| Crystal | Space group | System | Functional | Remark | Result |
|---|---|---|---|---|---|
| Rh3AsP | I2_12_12_1, #24 | biaxially strained by +0.8% in the (100) plane | HISS | - | density of states within about 0.2 eV of the Fermi energy 0.312 states/eV per atom; total energy per atom referenced to zero strain 2.043 meV/atom; mean in-plane stress σ_∥ (positive = tensile) 2.873 GPa |
| Ti3Cu | P4/mmm, #123 | - | DFT-PBEsol | - | density of states within about 0.2 eV of the Fermi energy 0.890 states/eV per atom; G_Hill 54.80 GPa; Hill Young's modulus E_H 143.9 GPa; single-crystal elastic constant C11 204.2 GPa; single-crystal elastic constant C12 65.96 GPa; single-crystal elastic constant C13 111.0 GPa |
| Zr3Cu2AuAl3 | P-62m, #189 | - | rMS-RPBEl | - | density of states within about 0.2 eV of the Fermi energy 0.368 states/eV per atom |
| Hf2InC MAX phase | - | pressure: 12 GPa | TPSS | - | density of states within about 0.2 eV of the Fermi energy 0.244 states/eV per atom |
| BaSrPd2P2 | P-3m1, #164 | - | DFT-PBEsol | - | density of states within about 0.2 eV of the Fermi energy 0.650 states/eV per atom; G_Hill 32.24 GPa; Hill Young's modulus E_H 85.19 GPa; single-crystal elastic constant C11 146.0 GPa; single-crystal elastic constant C12 89.56 GPa; single-crystal elastic constant C13 41.46 GPa |
| Nb4Mn | I4/m, #87 | biaxially strained by +1% in the (001) plane | AM05 | - | density of states within about 0.2 eV of the Fermi energy 0.933 states/eV per atom |
| Ti3Sn | Cmcm, #63 | - | DFT-PBEsol | - | density of states within about 0.2 eV of the Fermi energy 1.085 states/eV per atom |
| ScZn2 | P6/mmm | -1% biaxial strain in the (0001) plane | DFT (r2SCAN) | - | density of states within about 0.2 eV of the Fermi energy 0.575 states/eV per atom; average v_F 5.385 10⁵ m/s; total energy per atom referenced to zero strain 2.137 meV/atom; mean in-plane stress σ_∥ (positive = tensile) -2.167 GPa |
| WRuCoNi | Pmmm, #47 | - | DFT (r2SCAN) | - | density of states within about 0.2 eV of the Fermi energy 0.603 states/eV per atom; average v_F 3.611 10⁵ m/s; electron spin polarization in an energy window around E_F 20.99 %; maximum spin magnetic moment on a single atom 1.192 μ_B |
| PdRh2 | I4/mmm, #139 | - | DFT (r2SCAN) | - | density of states within about 0.2 eV of the Fermi energy 1.726 states/eV per atom; average v_F 3.407 10⁵ m/s; direction-averaged Drude plasma frequency 7.302 eV; intraband plasma frequency ω_p (E ∥ ab) 7.439 eV; c-axis Drude plasma frequency 7.020 eV; direction-averaged ρλ 4.031 10⁻¹⁶ Ω m² |
| NbTiS3Te | P3m1, #156 | - | DFT (LDA) | - | density of states within about 0.2 eV of the Fermi energy 0.750 states/eV per atom |
| SrPdAg4 | P-6m2, #187 | - | vdW-DF-cx | - | density of states within about 0.2 eV of the Fermi energy 0.275 states/eV per atom |
| B2NAs | R3m | - | rVV10 | - | density of states within about 0.2 eV of the Fermi energy 0.062 states/eV per atom |
| Hf2CrN | R-3m | - | DFT (LDA) | - | density of states within about 0.2 eV of the Fermi energy 0.965 states/eV per atom; average v_F 2.578 10⁵ m/s; electron spin polarization in an energy window around E_F -17.44 %; maximum spin magnetic moment on a single atom 2.187 μ_B |
| Ga3In2Bi5 | I-4m2 | +0.8% biaxial strain in the (100) plane | DFT (LDA) | - | density of states within about 0.2 eV of the Fermi energy 0.103 states/eV per atom; total energy per atom referenced to zero strain 1.013 meV/atom; mean in-plane stress σ_∥ (positive = tensile) 0.588 GPa |
| PdNi4AlP | P4/mmm | - | WC | - | density of states within about 0.2 eV of the Fermi energy 0.188 states/eV per atom |
| Hf2TaSe3Te3 | P3m1 | -4.5% biaxial strain in the (0001) plane, other dimensions held | DFT (LDA) | doubtful | density of states within about 0.2 eV of the Fermi energy 0.474 states/eV per atom |
| Hf2CB | P4/nmm, #129 | - | DFT-PBEsol | - | density of states within about 0.2 eV of the Fermi energy 0.325 states/eV per atom |
| SrCuGe3 | I4mm, #107 | - | PBEsol+SOC | - | density of states within about 0.2 eV of the Fermi energy 0.233 states/eV per atom |
| MoPdNi2Ge2 | P4mm, #99 | -1.5% uniaxial deformation along [001] | DFT-PBEsol | - | density of states within about 0.2 eV of the Fermi energy 0.828 states/eV per atom; total energy per atom referenced to zero strain 1.709 meV/atom; uniaxial normal stress (compression negative) -2.737 GPa |
| 1T-NbSe2 | P-3m1 | - | DFT (LDA) | - | density of states within about 0.2 eV of the Fermi energy 0.526 states/eV per atom; average v_F 5.358 10⁵ m/s |
| Dy2Ni2Te | P-6m2, #187 | - | DFT (r2SCAN) | - | density of states within about 0.2 eV of the Fermi energy 2.580 states/eV per atom; electron spin polarization in an energy window around E_F -81.47 %; maximum spin magnetic moment on a single atom 4.629 μ_B |
| Mg2Y2LuIn | P-3m1 | +0.75% biaxial strain in the (0001) plane | r2SCAN+SOC | - | density of states within about 0.2 eV of the Fermi energy 0.724 states/eV per atom; total energy per atom referenced to zero strain 1.306 meV/atom; mean in-plane stress σ_∥ (positive = tensile) 1.024 GPa |
| MnCd3O4 | Pmmm, #47 | - | PBEsol+SOC | not the ground state | density of states within about 0.2 eV of the Fermi energy 0.148 states/eV per atom; maximum spin magnetic moment on a single atom 4.378 μ_B; maximum absolute local orbital moment 0.002 μ_B |
| Ca2LaAlN | P4/mmm, #123 | - | DFT-PBEsol | - | density of states within about 0.2 eV of the Fermi energy 1.000 states/eV per atom; G_Hill 36.99 GPa; Hill Young's modulus E_H 91.72 GPa; single-crystal elastic constant C11 93.86 GPa; single-crystal elastic constant C12 27.35 GPa; single-crystal elastic constant C13 43.97 GPa |
| SrPdNi | Imma, #74 | - | vdW-DF3-opt1 | - | density of states within about 0.2 eV of the Fermi energy 0.669 states/eV per atom |
| Ge3C | P3m1 | - | GFN1-xTB (tight binding) | - | density of states within about 0.2 eV of the Fermi energy 0.139 states/eV per atom; G_Hill 31.26 GPa; Hill Young's modulus E_H 84.50 GPa; single-crystal elastic constant C11 128.6 GPa; single-crystal elastic constant C12 82.87 GPa; single-crystal elastic constant C13 57.27 GPa |
| LaRhSi3 | I4mm, #107 | - | DFT (LDA) | - | density of states within about 0.2 eV of the Fermi energy 0.358 states/eV per atom |
| LaMgNi2Ga2 | P-3m1, #164 | pressure: 9 GPa | DFT-PBEsol | - | density of states within about 0.2 eV of the Fermi energy 0.574 states/eV per atom |
| MgTiNi4 | F-43m | on the lattice of MgHfNi4 | DFT (r2SCAN) | - | density of states within about 0.2 eV of the Fermi energy 0.734 states/eV per atom; direction-averaged Drude plasma frequency 2.619 eV; direction-averaged ρλ 18.95 10⁻¹⁶ Ω m² |
| PtSeTe | C2/m, #12 | [010], [001] shear strain component = +1.5% | rVV10 | - | density of states within about 0.2 eV of the Fermi energy 0.393 states/eV per atom; total energy per atom referenced to zero strain 0.763 meV/atom; σ_shear 0.674 GPa |
| SrZn2Ge2 | C2/m | - | rVV10 | - | density of states within about 0.2 eV of the Fermi energy 0.164 states/eV per atom |